Computed values

Zr2Hf2N3 (space group R3m), Bi substitutional on Hf (BiHf) (6-fold site), 1 in 8 | PBEsol (remark: doubtful: the average over energy may be far from the value at the Fermi level itself, and can even change the other way) | density of electronic states g(E) within roughly 0.4 eV on either side of the Fermi level: 0.438 states/eV per atom